DFT results

| formula | system | functional | remark | NQCC C_Q for ¹⁷O [MHz] |
|---|---|---|---|---|
| reduced-density amorphous InGaZnO4 (ρ = 5.24 g cm⁻³) | O atom (bonded to 2 In and 1 Zn; 2.82 Å from the defect) at an O vacancy holding two H (charge +2; as one H on metal and a hydroxyl; the missing O was bonded to 1 In, 1 Ga and 1 Zn; nearest metals Ga at 1.6 Å, Zn at 2.0 Å, Zn at 3.0 Å, In at 3.0 Å and In at 3.6 Å) | LAK on r2SCAN geometries | such values missed their lab check; a learned potential made the glass; the sign means little, as η is near 1 | 5.13 |